Formula, Symmetry, System, Method, Result
ordered Sc0.6In0.4N, Immm, +1.5% (100) biaxial strain, DFT-r2SCAN, longest Sc bond length in the first coordination shell 2.327 Å; out-of-plane strain normal to (100) -0.714 %
GeScTe4, Cmc2_1, -, r²SCAN+rVV10, longest Sc bond length in the first coordination shell 3.104 Å
O4ScTa, Cmmm, uniaxially strained by -1% along [010], DFT-PBEsol, longest Sc bond length in the first coordination shell 2.119 Å; average transverse strain 0.131 %
InN8ScY6, P2/m, uniaxially strained by +0.8% along [100], DFT-r2SCAN, longest Sc bond length in the first coordination shell 2.371 Å; average transverse strain -0.173 %
In6Rh4Sc3Zr3, Amm2, external pressure of 16 GPa, DFT-r2SCAN, longest Sc bond length in the first coordination shell 3.159 Å; ΔV/V -10.55 %
ordered ScTe0.75Se0.25, Cmmm, uniaxially strained by -1.2% along [100], DFT-r2SCAN, longest Sc bond length in the first coordination shell 3.136 Å; average transverse strain 0.414 %
S4Sc3, C2/m, -1.5% (010) biaxial strain, DFT-r2SCAN, longest Sc bond length in the first coordination shell 2.609 Å; out-of-plane strain normal to (010) 0.725 %
Cu6GeSc2, C2/m, uniaxially strained by +3% along [100], DFT-r2SCAN, longest Sc bond length in the first coordination shell 3.420 Å; average transverse strain -1.151 %
CrB-type ScSi, Cmcm, +3% biaxial strain in the (100) plane, DFT-r2SCAN, longest Sc bond length in the first coordination shell 2.975 Å; out-of-plane strain normal to (100) -2.001 %
Sc4Se3Sn, Cmmm, -2.25% (010) biaxial strain, DFT-r2SCAN, longest Sc bond length in the first coordination shell 2.830 Å; out-of-plane strain normal to (010) 0.673 %